PBEsol predicts that an uncharged 180° domain wall in the SnS-prototype PbGeS2 monolayer with germanium and sulfur above and lead and sulfur below (initialized with the wall between two rows, supercell of 10 cells with two walls) (remark: not checked against measurements; the wall may be at a saddle, and functionals differ widely) has a σDW (negative if stripe domains are more stable) of 42.06 meV/Å, a wall width (steepest-slope definition, between rows) of 3.8 Å and a max. polar off-centering between DWs divided by the monodomain value of 1.01. LDA gives NbOI2-type TiOBr2 monolayer, uncharged 180° domain wall (started between two chains, two walls per 2 cells) (remark: not checked against measurements; the wall may be at a saddle, and functionals differ widely) a σDW (negative if stripe domains are more stable) of 0.46 meV/Å and a max. polar off-centering between DWs divided by the monodomain value of 0.99.